Simulation summary

Crystal	System	Method	Remark	Shortest distance from the molecule's O to the surface's Hf [angstrom]	Shortest distance from the molecule's H to the surface's O [angstrom]	net Bader charge of the adsorbed molecule [e]
amorphous HfO₂ surface with an OH density of 6.7 nm⁻²	H2O adsorbed on a full inhibitor layer of chlorotrimethylsilane (bound by SiMe3Cl + H* → SiC3H9* + HCl; 2.5 per nm²), 1.19 nm² cell	r²SCAN+rVV10	one patch of a glass that a learned potential made	2.38	1.83	-0.01